First-principles data

Calculations on the (02-21) rhombohedral AlCr3Mn2Se8 surface (space group R-3m) with r2SCAN yield a surface energy γ of 0.7 J/m2. With Boltzmann equation in r2SCAN+U, we obtain for monoclinic CoCu2O5Si (space group C2/m) a wave-like tunneling fraction of the lattice thermal conductivity at 300 K from the Boltzmann transport equation with r2SCAN+U of 9.69 % and a mean relative phonon linewidth at 300 K (r2SCAN+U) of 3.4 %. Calculations on trigonal Bi2La3Se (space group P-3m1) with r2SCAN yield a heat of formation of -1.6 eV atom⁻¹. Calculations on orthorhombic MoTa3 (space group Immm) with anisotropic Eliashberg theory in r2SCAN yield an anisotropic Eliashberg Tc (r2SCAN) of 2.1 K. With HSE06, we obtain for monoclinic Al2O6Sr3 (space group C2/c) a mean atomic volume of 15 Å3/atom. Calculations on tetragonal Cd4HgTe5 (space group I-4) with r2SCAN+rVV10 yield a theoretical density of 6.18 g cm⁻³, a decomposition energy (negative if stable) of 3 meV per atom and a cohesive energy of 2.30 eV atom⁻¹. With r2SCAN+U, with HSE06's ε∞, we obtain for triclinic Ga2O11V4 (space group P-1) a maximum phonon frequency ω_max at Γ (with NAC) of 924 1/cm and a static birefringence of 2.43. With r2SCAN, we obtain for orthorhombic Ge3InPr4 (space group Pmm2) a theoretical density of 6.84 g cm⁻³, a decomposition energy (negative if stable) of 30 meV per atom and a N(EF) of 0.55 per eV per atom.